First-principles data

Crystal & Symmetry & System & Theory & Remark & Specific surface energy [J m⁻²] \\
\hline
Cd$_{3}$Zn$_{2}$S$_{3}$Te$_{2}$(010) & Cm & 8.3 Å thick & AM05 & doubtful: it includes the strain energy of another functional's geometry & 0.30 \\